Simulation summary

AlBeY₂BO₇ (space group P2₁) was studied in r2SCAN shifted to the HSE06 gap, where its n (λ = 589 nm, E at 3° to a) equals 1.79, its refractive index for 589 nm light polarised parallel to the b-axis equals 1.81 and its 589 nm index of refraction with vibration direction nearly normal to (001) equals 1.82.
Within r2SCAN, La3Ni2Rh4 (space group P-1) is found to have an enthalpy of formation of -0.61 eV per atom.